DFT results

1. cesium lead indium chloride CsPbInCl6 [#149]: MACE-MPA-0 (machine-learned potential) volume per atom 40 Å³/atom
2. La4ZnAg2Ga [R3m], R3m order with 25% unlike pairs: DFT (PBEsol) volume per atom 26 Å³/atom
3. Ti5C4N [#71], +1.5% (010) biaxial strain: DFT (PBEsol) volume per atom 10 Å³/atom
4. MnAl2GeO6 [#146]: DFT (r2SCAN) volume per atom 9 Å³/atom